DFT results

Crystal; Case; Functional; Remark; Energy of reactive adsorption from the gas phase, negative for exothermic adsorption [eV]
OH adsorbed on Si(100)-(2×1), with one OH and one H on each dimer, and every OH on the same side of the row; coverage 0.85 per nm², reacted: its O on 2 Si, inserted into a surface bond, and in the surface 1 Si-Si bond opened; RPBE-D3//r2SCAN+rVV10; "not checked against measurements; electrons probably enter the slab's conduction band, so it's sensitive to the cell and method; other products may be lower"; -2.55
Sn(NMe2)4 adsorbed on amorphous SiO2 with 4.1 OH per nm²; coverage 0.69 per nm², reacted: SnC8H25N4 (with H from the surface, on O); RPBE-D3//r2SCAN+rVV10; "the same calculation in r2SCAN+rVV10 missed its lab check; one small patch, and a learned potential made the glass; the surface is metastable, as it has a lower form; other products may be lower"; -1.98
tBuOH adsorbed on bare monoclinic HfO2(-111); coverage 0.76 per nm², reacted: split into C4H9O (on Hf) and H (on O), 1 O-H bond opened; ωB97M-V//r2SCAN+rVV10; other products may be lower; -2.06